Formula, System, Functional, Remark, Smallest In-Mo spacing around the In solute [angstrom], Smallest In-Ta spacing around the In solute [angstrom], Bader charge of the In solute [e], Magnetic moment of the In solute (Hirshfeld) [μB], Voronoi cell volume of the In solute [Å3]
In at the coincidence interface of Mo(110) with Ta-terminated WC-type TaN(0001), "most stable site, one solute atom per 1.05 nm², matched at 15:14 surface cells, rotated by 0.4°, TaN strained by 1.4% and -0.7%", r2SCAN, "an idealized interface, with no sites tried inside the TaN", 2.77, 2.79, -0.19, 0.00, 17.1